Simulation summary

With LDA (VWN), we obtain for LiBaAs in P-6m2 (at 1 GPa) a hole mass (harmonic mean over directions) of 0.132 m_e.